TiSi (titanium monosilicide) [Pnma], randomly distributed Si vacancies, 24% of Si sites or 12.0 defects per 100 total sites, initial magnetic moments parallel
functional: r²SCAN on PBEsol geometries
remark: some moments ended antiparallel, which may not be the lowest order; the lattice partly rebuilt itself on relaxing; a cell changed shape, which a film might not allow; not fully relaxed; this functional tends to overestimate metals' moments; relaxed without spin
mean size of an atom's magnetic moment: 0.09 μB
largest size of an atom's magnetic moment: 0.90 μB

NiSi (nickel monosilicide) [Pnma], randomly distributed substitutional V on Ni sites, 24% of Ni sites or 12.0 defects per 100 total sites, initial magnetic moments parallel
functional: DFT-PBEsol
remark: a cell changed shape, which a film might not allow
mean size of an atom's magnetic moment: 0.01 μB
largest size of an atom's magnetic moment: 0.51 μB

RuAl (ruthenium aluminide) [Pm-3m], randomly distributed Al vacancies, 6% of Al sites or 2.8 defects per 100 total sites, initial magnetic moments parallel
functional: r²SCAN on PBEsol geometries
remark: this functional tends to overestimate metals' moments; relaxed without spin
mean size of an atom's magnetic moment: 0.07 μB
largest size of an atom's magnetic moment: 0.95 μB

ScSi (scandium monosilicide) [Cmcm], randomly distributed Si vacancies, 12% of Si sites or 6.2 defects per 100 total sites, initial magnetic moments parallel
functional: DFT-PBEsol
remark: from only two cells; relaxed without spin
mean size of an atom's magnetic moment: 0.00 μB
largest size of an atom's magnetic moment: 0.06 μB